First-principles data

Formula & Space group & Case & Theory & Heat of solution of Ge [eV] & Heat of solution of Ge at saturation [eV] & Change of volume by one atom of Ge [Å³] \\
\hline
Zr6CN & P-31c & dilute Ge solute & r2SCAN & -0.57 & 1.85 & 15.5 \\